First-principles data

crystal & symmetry & system & theory & result \\
\hline
Al$_{3}$Rh & Pm$\bar{3}$m, #221 & - & WC & Poisson's ratio (Voigt–Reuss–Hill average) 0.350; polycrystalline P-wave velocity 6.266 km s⁻¹; transverse elastic wave velocity in the polycrystal 3.012 km s⁻¹; Debye temperature derived from elastic moduli 416.1 K \\
BiInS$_{3}$ & - & two-dimensional crystal & HSE06+D4 & calculated lowest direct bandgap 2.477 eV \\